| crystal | space group | case | method | remark | result |
|---|---|---|---|---|---|
| PtRu (11-20) | P-6m2 | 8.2 Å thick film | r²SCAN | - | average nearest-neighbour interatomic distance 2.581 Å; z$_{max}$ − z$_{min}$ of the slab's atomic positions 6.774 Å; minimum distance between any two atoms 2.477 Å |
| MnW$_{4}$ (100) | I4/m | 6.9 Å thick film | HISS | - | net spin moment 0.7 μB/atom |
| Ni$_{2}$TiSi$_{3}$ | I4/mmm | Pd$_{Ni}$ center (5-fold site), substitution level 1/16 | r²SCAN+rVV10 | doubtful: it includes the strain energy of another functional's geometry | substitution energy 1.0 eV |
| WAlO4 | C2/m | In substituting for Al, 1 in 8 | DD-PBE0 | doubtful: the cells may differ in a second way, such as a distortion that only some of them made, so their differences needn't come from the stated change | calculated largest E$_{g}$ near the Fermi energy 2.487 eV; calculated electronic gap between occupied and empty levels 2.487 eV |
| Pb$_{2}$SrI$_{2}$Br$_{4}$ | Pm | - | rVV10 | - | E$_{f}$ -1.5 eV/atom |
| AgZr$_{5}$ (101) | P4/mmm | 9.2 Å thick film | PBEsol | - | E$_{surf}$ 1.9 J m⁻² |
| rhombohedral Al1 Bi2 Fe1 O6 | R-3, No. 148 | neutral iron on the bismuth site, 40-atom supercell | r²SCAN | not the ground state | mean outward relaxation of the nearest neighbours around the defect -0.160 Å; maximum displacement of a host atom from its unrelaxed position 0.355 Å |
| Zn$_{2}$AgY$_{3}$ | P4/mmm | - | vdW-DF2 | - | DOS near E$_{F}$ (about ±0.2 eV) 1.020 states/eV per atom |